Calculated properties

compound & space group & case & theory & remark & result \\
\hline
ordered MoSb₀.₅P₀.₅ & #31 & - & PET-MAD-S 1.6 (machine-learned potential) & - & Hill shear modulus 93.16 GPa; Young's modulus E in the Hill approximation 234.7 GPa; Hill-averaged Poisson ratio 0.260; polycrystalline longitudinal elastic wave velocity vl 5.836 km s⁻¹; isotropic aggregate VS 3.325 km s⁻¹; Debye temperature from elastic wave velocities 428.1 K \\
Ba1 Ga2 In2 Mg4 Sr1 & #38 & - & PBEsol & - & ΔHf -0.3 eV per atom \\
Cu1 F6 Li1 Sr1 & #149 & +0.75% uniaxial strain along [1-100] & PBEsol & - & lowest optical phonon frequency at Γ (imaginary shown as negative) 84.12 1/cm \\
ordered Al₁.₇₅In₀.₂₅O₃ & #6 & - & PBEsol & - & ΔHf -2.6 eV per atom \\
Ge1 I4 Si3 Te4 & #1 & - & PET-MAD-S 1.6+D3(BJ) (machine-learned potential) & - & ΔHf -0.3 eV per atom \\
NiPtAl2 & P4/mmm & -0.8% uniaxial strain along [001] & PBEsol & - & lowest optical phonon frequency at Γ (imaginary shown as negative) 110.9 1/cm \\
ordered Sn₀.₈₇₅Ge₀.₁₂₅ & #8 & - & r2SCAN & - & D(E) averaged from about 0.4 eV below to about 0.4 eV above EF 0.085 states/eV per atom; ΔE_mix vs. P63/mmc Ge and P63/mmc Sn 26.37 meV per atom \\
Ba1 Li3 P3 Sr2 & #155 & - & PBEsol & - & average volume per atom 23 Å³/atom \\
Al1 B1 Ir4 Tl4 & #12 & - & PET-OMAD-S (machine-learned potential) & - & Hill shear modulus 44.18 GPa; Young's modulus E in the Hill approximation 119.7 GPa; Hill-averaged Poisson ratio 0.355; polycrystalline longitudinal elastic wave velocity vl 3.553 km s⁻¹; isotropic aggregate VS 1.685 km s⁻¹; Debye temperature from elastic wave velocities 218.1 K \\
As2 B4 In1 P3 & #44 & - & r2SCAN & - & ΔHf -0.1 eV per atom \\
AuBiAs & P3m1 & - & HSE06 & - & calculated bandgap energy 0.0 eV \\
Cu4 Ge2 S1 Se1 Te4 & #8 & - & OFR2 & doubtful: it includes the strain energy of another functional's geometry & ΔHf -0.1 eV per atom \\